Relaxed structures from a DFT study of these cases:
- Si on Ga's site with added H near the interface of Al2O3 on GaN(0001)
- Si on Ga's site near the interface of Al2O3 on GaN(0001)

They can include metastable forms and reference structures, such as a clean host or a free molecule. Learned potentials proposed many of the starting structures, and made any amorphous part.

A periodic cell (Al52Ga74H5N75O79Si, charge +2), relaxed in r2SCAN:
286
Lattice="11.4785 0 0 -0.4415 11.47 0 -0.3313 -0.3754 23.6772" pbc="T T T"
N 7.859 5.497 0.043
N 0.798 10.09 0.05
N 8.737 2.459 0.125
N 2.525 4.004 0.082
N 10.955 4.784 0.139
N 6.538 0.171 0.247
N 0.337 1.687 0.206
N 4.752 6.265 0.179
N 6.961 8.556 0.162
N 3.903 9.363 0.199
N 1.684 7.059 0.263
N 10.045 7.833 0.3
N 9.157 10.895 0.295
Ga 5.161 1.485 0.681
Ga 2.159 2.194 0.71
Ga 7.352 3.739 0.685
Ga 10.473 3.005 0.783
Ga 4.314 4.463 0.754
Ga 1.228 5.239 0.811
Ga 9.573 6.003 0.809
Ga 6.558 6.751 0.782
Ga 3.482 7.571 0.828
Ga 0.343 8.356 0.839
Ga 5.667 9.827 0.839
Ga 2.547 10.627 0.757
Ga 10.968 11.336 0.811
Ga 8.298 0.731 0.864
Ga 8.684 9.087 0.892
N 5.185 1.433 2.678
N 2.112 2.192 2.687
N 10.5 2.962 2.738
N 7.395 3.721 2.69
N 4.307 4.481 2.724
N 6.532 6.779 2.747
N 2.542 10.613 2.724
N 8.287 0.683 2.795
N 1.228 5.252 2.757
N 9.61 6.006 2.763
N 3.438 7.555 2.77
N 0.353 8.321 2.78
N 8.721 9.084 2.819
N 5.647 9.846 2.78
N 10.952 11.365 2.756
Ga 5.64 3.205 3.34
Ga 6.506 0.176 3.377
Ga 3.433 0.926 3.351
Ga 0.354 1.687 3.366
Ga 8.723 2.475 3.38
Ga 2.55 3.964 3.365
Ga 10.939 4.739 3.389
Ga 7.839 5.488 3.37
Ga 4.764 6.262 3.362
Ga 1.674 7.032 3.393
Ga 10.054 7.793 3.389
Ga 6.956 8.56 3.415
Ga 3.87 9.348 3.382
Ga 0.797 10.103 3.403
Ga 9.177 10.875 3.408
N 6.515 0.162 5.335
N 3.424 0.912 5.323
N 0.346 1.669 5.335
N 8.735 2.448 5.346
N 5.643 3.202 5.312
N 2.541 3.96 5.335
N 7.847 5.496 5.333
N 4.759 6.27 5.327
N 10.056 7.786 5.349
N 3.866 9.339 5.347
N 10.937 4.728 5.353
N 1.664 7.02 5.351
N 6.965 8.57 5.368
N 0.784 10.087 5.355
N 9.181 10.86 5.368
Ga 4.318 4.477 5.928
Ga 3.432 7.546 5.947
Ga 8.282 0.66 5.973
Ga 5.186 1.425 5.958
Ga 2.104 2.176 5.976
Ga 10.505 2.939 5.977
Ga 7.404 3.716 5.963
Ga 1.221 5.234 5.975
Ga 9.609 6.004 5.969
Ga 6.53 6.776 5.955
Ga 0.339 8.3 5.961
Ga 8.744 9.069 5.981
Ga 5.636 9.854 5.971
Ga 2.539 10.607 5.982
Ga 10.948 11.36 5.994
N 8.282 0.637 7.94
N 5.17 1.418 7.92
N 10.515 2.917 7.949
N 7.411 3.713 7.929
N 4.319 4.484 7.887
N 9.608 5.998 7.941
N 6.539 6.791 7.913
N 3.419 7.547 7.918
N 0.341 8.281 7.924
N 5.634 9.86 7.936
N 2.097 2.166 7.952
N 1.21 5.226 7.965
N 8.768 9.056 7.951
N 2.518 10.593 7.957
N -0.515 11.327 7.969
Ga 8.736 2.418 8.545
Ga 5.632 3.198 8.514
Ga 2.573 3.95 8.523
Ga 4.769 6.275 8.477
Ga 1.659 7.022 8.514
Ga 6.978 8.589 8.528
Ga 3.868 9.34 8.534
Ga 6.504 0.181 8.591
Ga 3.422 0.896 8.589
Ga 0.342 1.629 8.612
Ga 10.899 4.71 8.573
Ga 7.84 5.505 8.56
Ga 10.077 7.763 8.572
Ga 0.777 10.027 8.607
Ga 9.186 10.852 8.583
N 4.759 6.316 10.423
N 8.742 2.415 10.491
N 5.624 3.216 10.462
N 2.598 3.961 10.492
N 7.824 5.524 10.538
N 7.011 8.634 10.472
N 3.853 9.341 10.492
N 9.213 10.852 10.534
N 6.46 0.235 10.568
N 3.38 0.863 10.568
N 0.337 1.56 10.61
N 10.872 4.699 10.564
N 1.599 7.055 10.555
N 10.216 7.744 10.586
N 0.761 9.806 10.654
Ga 7.405 3.692 11.035
Ga 1.208 5.171 10.993
Ga 3.452 7.56 10.992
Ga 2.099 2.177 11.145
Ga 10.482 2.872 11.138
Ga 4.375 4.538 11.054
Ga 6.508 6.844 11.091
Ga 8.793 9.086 11.106
Ga 5.64 9.891 11.098
Ga 8.276 0.641 11.206
Ga 5.098 1.51 11.221
Si 0.352 8.145 11.207
Ga 2.522 10.543 11.225
Ga 9.554 5.98 11.293
Ga -0.53 11.212 11.315
H 8.35 0.572 12.739
O 4.91 4.858 12.841
O 1.161 4.972 12.834
O 7.35 3.322 12.865
O 6.563 7.375 12.857
O 3.761 7.473 12.931
O 0.373 7.784 12.865
O 9.072 8.949 12.933
O 5.285 9.94 12.905
O 4.619 2.116 13.042
O 1.843 2.375 12.969
O 10.444 2.974 13.084
O 9.067 6.14 13.139
O -0.282 10.712 13.116
O 2.535 10.718 13.103
H 3.064 7.964 13.399
Al 5.693 3.405 13.709
Al 8.14 7.653 13.691
Al 0.593 3.502 13.761
Al 8.786 2.905 13.875
Al 0.84 6.343 13.88
Al 5.364 8.366 13.886
Al 4.126 10.861 14.005
Al 4.059 5.775 14.123
Al 10.469 9.293 14.148
Al 3.03 2.379 14.324
Al 1.119 11.102 14.315
O 8.663 1.364 14.771
O -0.257 5.283 14.845
O 2.408 6.274 14.753
O 4.099 3.959 14.935
Al 9.372 5.751 14.938
O 6.964 8.63 14.872
O 5.587 0.463 14.971
O 4.236 9.373 14.998
O 3.149 0.713 15.118
O 5.086 6.843 15.063
O 9.669 7.682 15.081
O 0.463 0.744 15.228
O 6.588 3.019 15.236
O 8.956 4.041 15.155
O 0.655 9.525 15.177
O 9.397 10.315 15.241
O 1.506 3.093 15.26
Al 10.17 0.563 15.409
Al 7.04 1.198 15.592
O 7.541 5.98 15.609
Al 7.938 9.665 15.977
Al 6.505 7.317 16.171
Al 7.451 4.259 16.274
Al 4.539 0.864 16.482
Al 2.41 6.569 16.513
Al 0.719 2.061 16.606
O 7.243 11.117 16.58
Al 4.335 4.059 16.726
Al -0.118 5.199 16.663
Al 4.085 9.191 16.717
O 10.377 1.614 16.792
O 0.703 6.735 16.847
O 2.614 8.266 16.836
O 9.728 5.859 16.919
Al 0.918 8.972 16.871
Al 9.601 7.639 17.07
O 7.947 8.275 17.086
O 6.162 1.474 17.197
O 3.832 2.426 17.175
O 5.921 4.606 17.361
O 3.183 5.274 17.402
O 5.33 8.062 17.365
O 10.694 8.982 17.425
O 0.201 3.684 17.452
O 4.008 10.799 17.459
O 8.502 3.863 17.747
Al 9.516 2.483 18.021
Al 7.135 0.394 18.096
O 1.577 1.433 18.09
O 1.516 9.843 18.435
O 8.506 1.205 18.743
Al 9.053 5.386 18.703
Al 3.288 2.33 18.892
O 9.677 7.218 18.976
Al 5.069 7.698 19.092
Al 10.291 9.397 19.117
Al 1.563 -0.007 19.172
Al 5.885 4.658 19.215
Al 0.339 3.526 19.35
O 5.916 10.823 19.273
O -0.615 11.102 19.285
O 10.575 2.264 19.444
O 2.166 3.697 19.353
O 10.724 4.998 19.38
Al 2.919 5.35 19.401
O 4.636 6.029 19.416
O 1.656 6.667 19.436
O 3.74 8.847 19.402
O 8.693 10.165 19.374
Al 4.107 10.683 19.39
O 3.406 0.623 19.574
O 4.809 3.268 19.627
Al 1.931 8.475 19.644
Al 9.88 0.563 19.695
O 7.535 5.217 19.708
Al -0.216 6.694 19.821
O 6.503 8.123 19.944
Al 7.126 9.714 19.887
O 0.092 8.526 20.065
O 1.592 -0.277 21.123
O 6.736 2.095 21.334
O 0.537 3.658 21.29
O 3.037 5.159 21.311
O 3.972 10.634 21.331
O 9.341 0.663 21.419
Al 5.234 2.936 21.544
O 5.796 4.774 21.513
O 10.762 6.319 21.546
O 2.033 8.657 21.464
O 3.414 2.295 21.563
O 8.966 3.867 21.583
Al 3.16 0.472 21.693
Al 7.6 5.139 21.658
O 8.015 6.931 21.731
O 4.825 7.653 21.737
O 7.25 9.776 21.653
O 10.034 9.28 21.753
Al 0.479 9.608 21.781
Al 8.341 2.15 21.918
Al 2.235 3.65 21.864
Al 10.61 4.521 21.941
Al 6.631 8.085 21.901
Al 4.476 5.904 21.997
Al 3.656 9.011 22.023
Al 9.623 7.538 22.152
Al 8.775 10.5 22.153
H 6.246 -0.236 22.903
H -0.019 1.29 22.861
H 1.355 6.708 22.92
N 3.091 0.511 23.663
N 5.264 2.864 23.656

A periodic cell (Al52Ga74H5N75O79Si, charge +1, net moment 1 μB), relaxed in r2SCAN:
286
Lattice="11.4785 0 0 -0.4415 11.47 0 -0.3313 -0.3754 23.6772" pbc="T T T"
N 7.851 5.491 0.031
N 0.79 10.082 0.038
N 8.73 2.454 0.113
N 2.52 4.001 0.068
N 10.945 4.78 0.127
N 6.532 0.164 0.229
N 0.329 1.682 0.189
N 4.742 6.258 0.182
N 6.954 8.547 0.153
N 3.896 9.355 0.191
N 1.676 7.054 0.251
N 10.034 7.829 0.298
N 9.149 10.887 0.291
Ga 5.154 1.476 0.667
Ga 2.15 2.19 0.698
Ga 7.344 3.733 0.675
Ga 2.539 10.621 0.745
Ga 10.467 3 0.773
Ga 4.305 4.456 0.752
Ga 1.218 5.234 0.801
Ga 9.564 5.997 0.805
Ga 6.552 6.743 0.779
Ga 3.471 7.565 0.826
Ga 0.336 8.349 0.834
Ga 5.66 9.82 0.83
Ga 10.962 11.332 0.802
Ga 8.29 0.727 0.854
Ga 8.674 9.081 0.89
N 5.178 1.429 2.657
N 2.106 2.188 2.668
N 10.494 2.958 2.721
N 7.386 3.716 2.671
N 4.301 4.473 2.711
N 1.221 5.246 2.741
N 6.526 6.772 2.735
N 2.536 10.609 2.706
N 10.948 11.361 2.741
N 8.281 0.679 2.779
N 9.602 5.999 2.752
N 3.432 7.548 2.759
N 0.347 8.315 2.768
N 8.715 9.078 2.809
N 5.642 9.84 2.765
Ga 3.427 0.922 3.338
Ga 5.634 3.198 3.332
Ga 6.5 0.172 3.364
Ga 0.347 1.683 3.355
Ga 8.717 2.472 3.368
Ga 2.543 3.959 3.356
Ga 10.934 4.734 3.384
Ga 7.833 5.481 3.365
Ga 4.758 6.254 3.355
Ga 1.667 7.025 3.385
Ga 10.048 7.786 3.383
Ga 6.951 8.551 3.405
Ga 3.863 9.342 3.371
Ga 0.791 10.099 3.394
Ga 9.173 10.87 3.396
N 6.513 0.159 5.316
N 3.419 0.908 5.304
N 0.341 1.668 5.317
N 8.731 2.449 5.327
N 5.639 3.197 5.296
N 2.537 3.957 5.319
N 10.933 4.724 5.342
N 7.841 5.489 5.321
N 4.757 6.261 5.312
N 1.661 7.013 5.335
N 10.052 7.78 5.336
N 3.862 9.33 5.329
N 0.779 10.082 5.341
N 9.18 10.855 5.347
N 6.965 8.559 5.35
Ga 5.181 1.422 5.943
Ga 4.313 4.471 5.922
Ga 3.43 7.534 5.936
Ga 0.337 8.292 5.95
Ga 5.636 9.844 5.943
Ga 8.286 0.659 5.952
Ga 2.098 2.174 5.963
Ga 10.499 2.936 5.971
Ga 7.398 3.711 5.959
Ga 1.217 5.23 5.972
Ga 9.602 5.998 5.964
Ga 6.525 6.768 5.952
Ga 8.742 9.066 5.97
Ga 2.537 10.601 5.967
Ga 10.943 11.36 5.981
N 8.296 0.64 7.908
N 5.167 1.415 7.902
N 2.09 2.164 7.935
N 10.508 2.915 7.939
N 7.402 3.709 7.922
N 4.313 4.476 7.876
N 9.598 5.994 7.931
N 6.533 6.783 7.907
N 3.422 7.531 7.899
N 0.338 8.272 7.908
N 8.769 9.056 7.938
N 5.642 9.848 7.893
N 2.518 10.583 7.941
N 1.208 5.226 7.957
N -0.518 11.333 7.952
Ga 6.519 0.169 8.529
Ga 8.729 2.419 8.543
Ga 5.624 3.196 8.515
Ga 2.567 3.946 8.519
Ga 4.765 6.26 8.488
Ga 1.664 7.023 8.518
Ga 6.979 8.583 8.511
Ga 3.883 9.321 8.493
Ga 3.414 0.896 8.562
Ga 0.34 1.634 8.612
Ga 10.893 4.707 8.564
Ga 7.832 5.498 8.566
Ga 10.074 7.757 8.561
Ga 0.763 10.023 8.574
Ga 9.188 10.854 8.571
N 4.761 6.287 10.433
N 3.887 9.329 10.437
N 6.508 0.213 10.471
N 8.73 2.419 10.49
N 5.608 3.202 10.466
N 2.59 3.954 10.487
N 10.858 4.7 10.547
N 7.811 5.519 10.547
N 7.016 8.634 10.456
N 9.227 10.857 10.526
N 3.373 0.858 10.557
N 0.338 1.569 10.62
N 1.605 7.065 10.555
N 10.211 7.743 10.575
N 0.746 9.806 10.63
Ga 1.199 5.177 10.961
Ga 3.478 7.567 11.048
Ga 5.161 1.437 11.14
Ga 10.468 2.881 11.136
Ga 7.383 3.686 11.059
Ga 4.359 4.52 11.078
Ga 6.503 6.855 11.086
Ga 8.799 9.09 11.083
Ga 5.654 9.911 11.063
Ga 2.527 10.517 11.056
Ga 8.281 0.637 11.186
Ga 2.097 2.185 11.159
Si 0.347 8.143 11.191
Ga 9.544 5.979 11.289
Ga -0.52 11.224 11.316
H 8.306 0.562 12.722
O 1.093 5.002 12.797
O 7.282 3.308 12.884
O 4.749 4.724 12.949
O 6.537 7.429 12.85
O 3.85 7.615 12.872
O 0.339 7.827 12.862
O 9.071 8.977 12.921
O 5.326 10.131 12.872
O 4.88 1.645 12.996
O 1.837 2.439 12.996
O 2.558 10.431 13.033
O 10.395 2.997 13.09
O 9.033 6.173 13.141
O -0.26 10.744 13.145
H 2.68 9.48 13.237
Al 8.109 7.697 13.666
Al 5.588 3.195 13.764
Al 0.519 3.574 13.755
Al 0.873 6.387 13.841
Al 5.285 8.53 13.809
Al 8.727 2.931 13.891
Al 4.077 6.136 13.851
Al 4.199 11.193 13.952
Al 10.461 9.28 14.131
Al 1.051 11.081 14.414
Al 2.791 2.325 14.494
O 2.454 6.216 14.672
O 8.667 1.375 14.783
O -0.242 5.321 14.827
O 6.946 8.699 14.849
O 3.04 0.588 14.881
Al 9.374 5.79 14.918
O 4.26 9.587 14.948
O 4.119 3.425 14.982
O 5.043 6.944 15.061
O 9.65 7.701 15.079
O 5.573 0.565 15.193
O 8.96 4.088 15.153
O 0.645 9.473 15.177
O 9.395 10.322 15.239
O 6.662 3.008 15.256
O 1.348 3.084 15.308
O 0.434 0.705 15.361
Al 10.138 0.569 15.455
Al 7.095 1.258 15.693
O 7.527 6.021 15.653
Al 7.923 9.703 15.964
Al 6.477 7.38 16.121
Al 7.452 4.295 16.27
Al 2.52 6.56 16.411
Al -0.08 5.238 16.643
Al 4.106 9.256 16.636
O 7.293 11.168 16.633
Al 4.692 0.902 16.71
Al 0.625 2.064 16.697
Al 4.317 3.947 16.691
O 10.303 1.641 16.84
O 0.792 6.767 16.775
O 2.682 8.264 16.764
O 9.769 5.896 16.927
Al 0.934 8.85 16.854
Al 9.565 7.665 17.04
O 7.931 8.324 17.077
O 3.812 2.344 17.297
O 5.889 4.545 17.333
O 3.183 5.212 17.32
O 5.337 8.13 17.344
O 6.263 1.542 17.355
O 10.708 8.946 17.422
O 0.174 3.726 17.491
O 4.033 10.801 17.521
O 8.501 3.903 17.752
O 1.524 1.43 18.141
Al 9.492 2.525 18.091
Al 7.205 0.385 18.188
O 1.524 9.794 18.414
Al 9.043 5.421 18.704
O 8.525 1.24 18.847
Al 3.293 2.329 19.019
O 9.652 7.242 18.993
Al 5.062 7.703 19.05
Al 10.28 9.371 19.104
Al 1.564 -0.048 19.157
Al 5.874 4.653 19.176
O 4.623 6.027 19.35
O 8.686 10.163 19.349
O 5.932 10.799 19.308
O -0.615 11.073 19.277
Al 0.337 3.556 19.371
O 2.162 3.715 19.355
O 10.691 5.011 19.419
Al 2.914 5.358 19.377
O 1.637 6.658 19.413
O 3.737 8.826 19.436
Al 4.121 10.65 19.43
O 10.598 2.276 19.475
O 3.401 0.585 19.591
Al 1.927 8.461 19.646
Al 9.922 0.57 19.723
O 4.818 3.272 19.658
O 7.512 5.225 19.695
Al -0.234 6.703 19.837
O 6.492 8.09 19.932
Al 7.142 9.666 19.88
O 0.088 8.522 20.069
O 1.584 -0.305 21.113
O 6.734 2.086 21.329
O 0.536 3.684 21.29
O 3.039 5.169 21.295
O 3.971 10.618 21.346
O 9.359 0.652 21.436
O 3.382 2.29 21.509
O 5.788 4.782 21.519
O 2.024 8.633 21.466
Al 5.242 2.943 21.552
O 8.956 3.864 21.568
O 10.763 6.331 21.561
O 7.259 9.748 21.642
Al 3.145 0.455 21.686
Al 7.588 5.136 21.652
O 8.012 6.922 21.723
O 4.822 7.637 21.738
O 10.024 9.272 21.745
Al 0.47 9.589 21.777
Al 8.341 2.143 21.911
Al 2.231 3.665 21.86
Al 10.596 4.53 21.934
Al 6.622 8.066 21.901
Al 4.47 5.899 22.01
Al 3.649 8.99 22.019
Al 9.611 7.538 22.157
Al 8.769 10.489 22.155
H -0.03 1.283 22.845
H 6.238 -0.244 22.886
H 1.347 6.707 22.908
N 3.082 0.508 23.644
N 5.25 2.858 23.632

A periodic cell (Al52Ga74H5N75O79Si, charge -2), relaxed in r2SCAN:
286
Lattice="11.4785 0 0 -0.4415 11.47 0 -0.3313 -0.3754 23.6772" pbc="T T T"
N 7.857 5.496 0.016
N 0.79 10.086 0.017
N 8.734 2.457 0.096
N 2.52 4.004 0.054
N 10.949 4.785 0.114
N 6.956 8.553 0.138
N 6.535 0.171 0.216
N 0.33 1.688 0.173
N 4.745 6.263 0.159
N 1.68 7.059 0.236
N 3.901 9.362 0.176
N 10.039 7.834 0.278
N 9.151 10.893 0.27
Ga 5.153 1.483 0.662
Ga 2.153 2.192 0.69
Ga 7.347 3.739 0.671
Ga 4.306 4.463 0.742
Ga 2.54 10.627 0.738
Ga 8.293 0.733 0.848
Ga 10.469 3.006 0.767
Ga 1.222 5.239 0.795
Ga 9.569 6.004 0.799
Ga 6.553 6.748 0.772
Ga 3.476 7.571 0.816
Ga 0.339 8.356 0.825
Ga 5.664 9.828 0.825
Ga 10.964 11.338 0.791
Ga 8.677 9.086 0.881
N 5.179 1.443 2.648
N 2.106 2.2 2.658
N 10.492 2.972 2.713
N 7.387 3.731 2.665
N 4.301 4.488 2.7
N 1.22 5.26 2.732
N 9.602 6.015 2.743
N 6.527 6.786 2.727
N 3.433 7.561 2.747
N 2.536 10.62 2.697
N 10.945 11.374 2.73
N 8.279 0.691 2.771
N 0.347 8.329 2.756
N 8.714 9.091 2.799
N 5.644 9.853 2.757
Ga 3.427 0.936 3.337
Ga 5.633 3.213 3.333
Ga 6.498 0.185 3.369
Ga 0.347 1.698 3.353
Ga 8.716 2.484 3.372
Ga 2.543 3.973 3.356
Ga 10.932 4.749 3.386
Ga 7.835 5.497 3.369
Ga 4.758 6.269 3.359
Ga 1.668 7.04 3.386
Ga 10.049 7.801 3.386
Ga 6.951 8.567 3.413
Ga 3.864 9.355 3.373
Ga 0.79 10.112 3.393
Ga 9.17 10.883 3.4
N 6.508 0.175 5.319
N 3.42 0.929 5.298
N 0.338 1.691 5.311
N 8.727 2.464 5.329
N 5.639 3.218 5.296
N 2.536 3.976 5.316
N 10.93 4.747 5.342
N 7.845 5.513 5.325
N 4.755 6.283 5.313
N 1.659 7.033 5.331
N 10.052 7.802 5.334
N 3.863 9.348 5.325
N 0.776 10.102 5.334
N 9.17 10.872 5.348
N 6.964 8.582 5.357
Ga 4.31 4.492 5.931
Ga 11.378 -0.088 5.979
Ga 8.276 0.676 5.97
Ga 5.179 1.442 5.955
Ga 2.098 2.193 5.969
Ga 10.496 2.959 5.977
Ga 7.398 3.734 5.967
Ga 1.216 5.251 5.981
Ga 9.606 6.027 5.987
Ga 6.522 6.79 5.963
Ga 3.424 7.558 5.952
Ga 0.336 8.313 5.965
Ga 8.744 9.081 5.993
Ga 5.63 9.864 5.97
Ga 2.538 10.622 5.969
N -0.097 -0.101 7.933
N 8.273 0.663 7.929
N 5.163 1.445 7.908
N 2.087 2.186 7.936
N 10.499 2.946 7.942
N 7.403 3.743 7.926
N 4.308 4.504 7.881
N 6.529 6.811 7.913
N 3.408 7.562 7.906
N 0.345 8.304 7.907
N 5.627 9.875 7.924
N 2.518 10.615 7.922
N 1.204 5.247 7.955
N 9.608 6.039 7.952
N 8.773 9.074 7.955
Ga 5.623 3.226 8.524
Ga 2.561 3.969 8.531
Ga 4.753 6.297 8.499
Ga 6.979 8.61 8.534
Ga 3.853 9.351 8.54
Ga 6.494 0.199 8.577
Ga 3.411 0.911 8.585
Ga 0.331 1.66 8.61
Ga 8.722 2.445 8.551
Ga 10.892 4.737 8.582
Ga 7.841 5.536 8.578
Ga 1.651 7.045 8.554
Ga 10.109 7.799 8.64
Ga 0.762 10.07 8.575
Ga 9.177 10.876 8.582
N 4.745 6.331 10.427
N 6.457 0.252 10.539
N 3.375 0.876 10.547
N 8.722 2.441 10.497
N 5.618 3.242 10.468
N 2.588 3.968 10.498
N 7.014 8.658 10.474
N 3.851 9.361 10.475
N 0.725 9.934 10.526
N 9.191 10.881 10.534
N 0.321 1.601 10.611
N 10.854 4.721 10.566
N 7.835 5.56 10.552
N 1.603 7.033 10.552
N 10.29 7.812 10.639
Ga 1.194 5.189 10.987
Ga 2.099 2.183 11.143
Ga 10.463 2.905 11.14
Ga 7.394 3.731 11.059
Ga 4.36 4.562 11.068
Ga 6.488 6.869 11.077
Ga 3.43 7.601 11.116
Ga 8.824 9.091 11.1
Ga 5.624 9.914 11.073
Ga 8.258 0.659 11.194
Ga 5.091 1.513 11.201
Ga 2.485 10.531 11.222
Ga 9.583 6.06 11.303
Ga -0.533 11.239 11.271
Si 0.565 8.275 11.376
H 1.811 8.739 12.174
H 8.295 0.597 12.729
O 1.11 4.963 12.831
O 7.306 3.337 12.886
O 4.802 4.794 12.911
O 6.534 7.374 12.853
O 3.885 7.488 12.906
O 9.011 8.959 12.947
O 5.289 10.004 12.889
O 4.652 2.006 13.015
O 1.84 2.373 12.982
O 0.068 7.702 13.028
O 10.414 2.966 13.102
O -0.265 10.624 13.074
O 2.533 10.878 13.097
O 8.995 6.128 13.161
Al 8.087 7.654 13.663
Al 5.614 3.345 13.757
Al 0.576 3.487 13.751
Al 5.258 8.394 13.808
Al 8.743 2.905 13.886
Al 4.031 6.049 13.921
Al 0.814 6.327 13.896
Al 4.126 10.915 13.973
Al 10.501 9.164 14.075
Al 1.104 11.05 14.283
Al 2.999 2.325 14.354
O 2.405 6.195 14.728
O 8.667 1.342 14.767
O -0.288 5.266 14.857
Al 9.345 5.747 14.922
O 6.931 8.62 14.863
O 5.575 0.475 14.998
O 4.132 3.634 14.987
O 4.234 9.432 14.987
O 5.042 6.845 15.105
O 9.63 7.646 15.114
O 0.455 0.712 15.183
O 3.127 0.709 15.203
O 6.645 2.985 15.24
O 8.955 4.036 15.176
O 0.676 9.497 15.182
O 9.423 10.261 15.217
O 1.45 3.076 15.279
Al 10.169 0.512 15.366
Al 7.041 1.187 15.593
O 7.519 5.961 15.675
Al 7.941 9.646 15.931
Al 6.474 7.325 16.138
Al 7.447 4.236 16.287
Al 4.52 0.855 16.497
Al 2.454 6.522 16.462
Al 0.701 2.008 16.587
Al -0.125 5.168 16.649
O 7.251 11.096 16.561
Al 4.321 3.973 16.715
Al 4.083 9.187 16.679
O 10.374 1.542 16.78
O 0.745 6.675 16.838
O 2.636 8.221 16.834
Al 0.936 8.927 16.852
O 9.736 5.852 16.962
Al 9.577 7.632 17.034
O 7.939 8.291 17.089
O 6.164 1.454 17.211
O 3.828 2.375 17.285
O 5.904 4.532 17.369
O 3.187 5.222 17.391
O 5.333 8.079 17.363
O 10.716 8.925 17.427
O 0.131 3.641 17.462
O 4.006 10.776 17.473
O 8.509 3.836 17.76
Al 9.544 2.463 17.995
Al 7.146 0.365 18.077
O 1.525 1.394 18.091
O 1.526 9.812 18.422
O 8.514 1.185 18.719
Al 9.055 5.373 18.694
Al 3.314 2.32 18.975
O 9.673 7.23 19.005
Al 5.064 7.686 19.07
Al 10.27 9.331 19.111
Al 1.545 -0.041 19.151
Al 5.884 4.642 19.201
Al 0.328 3.497 19.342
O 2.154 3.68 19.348
O 8.681 10.139 19.345
O 5.919 10.805 19.264
O -0.628 11.044 19.279
O 10.573 2.229 19.445
O 10.717 4.982 19.398
Al 2.917 5.332 19.365
O 4.634 6.015 19.39
O 1.655 6.647 19.432
O 3.74 8.825 19.412
Al 4.106 10.66 19.371
O 3.395 0.592 19.578
Al 1.934 8.455 19.632
Al 9.876 0.527 19.668
O 4.817 3.265 19.666
O 7.531 5.214 19.692
Al -0.214 6.68 19.817
O 6.498 8.097 19.93
Al 7.122 9.685 19.862
O 0.103 8.507 20.066
O 1.583 -0.299 21.1
O 6.738 2.092 21.312
O 0.529 3.642 21.277
O 3.039 5.146 21.285
O 3.977 10.62 21.315
O 9.328 0.644 21.39
O 3.391 2.281 21.517
O 5.799 4.781 21.502
O 10.767 6.315 21.542
O 2.036 8.643 21.451
Al 5.24 2.936 21.552
O 8.963 3.86 21.556
Al 7.598 5.136 21.65
O 7.244 9.761 21.627
Al 3.152 0.453 21.668
O 8.015 6.925 21.709
O 4.821 7.641 21.719
O 10.018 9.268 21.717
Al 2.227 3.645 21.846
Al 0.474 9.591 21.76
Al 8.344 2.141 21.896
Al 10.605 4.516 21.923
Al 6.626 8.072 21.889
Al 4.471 5.896 21.985
Al 3.657 9.002 22.007
Al 9.62 7.531 22.136
Al 8.765 10.489 22.134
H -0.027 1.292 22.828
H 6.241 -0.237 22.872
H 1.351 6.71 22.893
N 3.086 0.507 23.627
N 5.255 2.865 23.618
